| Formula | Symmetry | Case | Functional | Remark | Electron band mass [mₑ] | expt. |
|---|---|---|---|---|---|---|
| monoclinic Mg2ZnO3 | P2_1/m | - | rev-vdW-DF2 | doubtful: it relaxed to a cell whose proportions differ from the given one's by over 8% | 0.32 | - |
| monoclinic C7H4BrNS | P2_1 | under 4.5 GPa | HSE06+D3 | - | 1.42 | - |
| Mg2GeO4 | P-3m1 | - | SCAN | - | 0.39 | - |
| tetragonal Li10SiP2Se12 | P4_2mc | uniaxially strained by +0.5% along [100] | DFT-PBEsol | - | 0.43 | - |
| monoclinic ordered Sn0.5Ge0.5S0.5Se0.5 | Pm | [100], [001] shear strain component = +0.75% | HLE16 | - | 0.36 | - |
| monoclinic K4CuAgSbBi | Cm | uniaxially strained by +0.5% along [001] | DFT-PBEsol | - | 0.27 | - |
| tetragonal BeCu2SnTe4 | I-4 | - | HLE16 | - | 0.26 | - |
| monoclinic C20H12As4S4 | C2/c | - | vdW-DF2 | doubtful | 3.08 | - |
| tetragonal K5AgO2Se | P4/mmm | +2% axial strain along [001] at fixed cross-section | HISS | - | 0.63 | - |
| orthorhombic Li2AuTaSe2S2 | Fmm2 | - | DFT (LDA) | - | 0.33 | - |
| delafossite CuInO2 | - | [0001], [11-20] shear strain component = +2.25% | DFT-HSE06 | - | 0.46 | - |
| K3SeO4F | P-43m | on the lattice of K3TeO4F | DFT-r2SCAN | - | 0.62 | - |
| cubic Ba2ScBiO6 | Fm-3m | - | DFT-PBEsol | - | 0.52 | - |
| trigonal LaHfSbO6 | P312 | - | DFT-HSE06 | - | 0.51 | - |
| hexagonal Kr | P6_3/mmc | - | rVV10 | - | 0.43 | Kr (solid, Fm-3m): electron mass 0.5 m_e (from Wannier series of methyl iodide impurity, impurity absorption spectra) |
| rhombohedral Pb3CdTe4 | R-3m | (0001) plane strained biaxially by -2.4% | DFT-r2SCAN | - | 0.18 | - |